First-principles data

Within r2SCAN+rVV10, ZrWS5 (P21/m) is found to have a crystal density of 5.14 g/cm^3, an energy above the lowest-energy combination of other phases of 127 meV per atom, an atomisation energy per atom of 5.34 eV/atom and a D(EF) of 0.11 per eV per atom.
Within r2SCAN+rVV10, Ni7Ta2Se (P4/nmm) (without spin polarization) is found to have a crystal density of 10.87 g/cm^3, an atomisation energy per atom of 5.67 eV/atom and a D(EF) of 0.538 per eV per atom.
Within r2SCAN+rVV10, LaNbSe4 (P2) is found to have a crystal density of 6.28 g/cm^3, an energy above the lowest-energy combination of other phases of 165 meV per atom, an atomisation energy per atom of 5.00 eV/atom and a D(EF) of 0.35 per eV per atom.
GaGe2Sb (Pmma) was studied in r2SCAN+rVV10, where its crystal density equals 5.44 g/cm^3, its energy above the lowest-energy combination of other phases equals 106 meV per atom, its atomisation energy per atom equals 3.48 eV/atom and its D(EF) equals 0.05 per eV per atom.
Cu2ZnGeS4 (Pc) was studied in DFT-r2SCAN, where its crystal density equals 4.40 g/cm^3, its energy above the lowest-energy combination of other phases equals -2 meV per atom and its atomisation energy per atom equals 3.68 eV/atom. Experimentally, Cu2ZnGeS4 (orthorhombic, Pmn21) has a density of 4.35 g/cm³.
Within DFT-r2SCAN, cubic cobalt diselenide is found to have a crystal density of 7.07 g/cm^3, an energy above the lowest-energy combination of other phases of 10 meV per atom, an atomisation energy per atom of 3.59 eV/atom and a D(EF) of 0.26 per eV per atom. Experimentally, it has a density of 7.1618 g/cm³ (300 K).
Within DFT-r2SCAN, Zr4HfC4 (Cm) is found to have a crystal density of 7.56 g/cm^3, an energy above the lowest-energy combination of other phases of 4 meV per atom, an atomisation energy per atom of 7.59 eV/atom and a D(EF) of 0.32 per eV per atom.
RuCoSr6Si (P6_3/mmc) was studied in DFT-r2SCAN, where its crystal density equals 3.26 g/cm^3, its atomisation energy per atom equals 3.04 eV/atom and its D(EF) equals 0.51 per eV per atom.